Simulation summary

* am-InGaZnO₄, Ga atom (bonded to 5 O; 2.67 Å from the defect) at interstitial H (charge -1; as a hydroxyl; nearest metals Ga at 2.5 Å, Ga at 2.7 Å, In at 2.7 Å, Zn at 2.7 Å and Ga at 2.8 Å): r2SCAN (remark: such values missed their lab check; a learned potential made the glass; it may ionize in a larger cell; metals trap two of the electrons, and in HSE06 such forms are almost never as stable as charge +1; includes a lasting rearrangement of the glass) ⁷¹Ga quadrupole coupling constant (C_Q) 11.8 MHz, EFG asymmetry parameter η 0.70